| Formula | System | Functional | Remark | Result |
|---|---|---|---|---|
| free-standing (011) slab of polar orthorhombic (Pca21) HfO2 with 8 cation layers | polar c axis, coverage of 3 HF per 37 Å² on each face | r2SCAN on r2SCAN+rVV10 geometries | not checked against measurements; sensitive to the arrangement of H | ΔE_vac (P+ surface minus P− surface) -1.75 eV |
| free-standing (001) slab of polar orthorhombic (Pca21) Hf0.5Zr0.5O2 with 6 cation layers | polar axis c, Hf and Zr in alternate planes, at -1.5% biaxial strain, with 1 × (OH⁻ added on the positive face and H⁺ added on the negative face) per 26 Å² cell | PBEsol on r2SCAN+rVV10 geometries | not checked against measurements; sensitive to the arrangement of H | ΔE_vac (P+ surface minus P− surface) -0.42 eV |
| free-standing (101) slab of polar orthorhombic (Pca21) ZrO2 with 8 cation layers | polar along c, added F⁻/H⁺ ion pairs at 1 per 37 Å² cell, anion on the positive face and cation on the negative | HSE06 on r2SCAN+rVV10 geometries | not checked against measurements; sensitive to the arrangement of H | ΔE_vac (P+ surface minus P− surface) 0.75 eV; Δ(E_vac − E_VBM) relative to the bare film (bulk VBM, mean of the two faces) -0.29 eV |